DFT results

1. Ba11W4O23 (space group P1, no. 1): r²SCAN formation energy per atom -2.94 eV atom⁻¹
2. Rh3Zn2Si (space group Cmmm), (010) surface: PET-MAD, on structures that it relaxed and DFT didn't (remark: on the RhZn side of (010), with the saddle 0.49 eV below the gas) MLIP activation barrier E_a for H2 dissociation from the gas phase at MLIP-optimized geometries 0.00 eV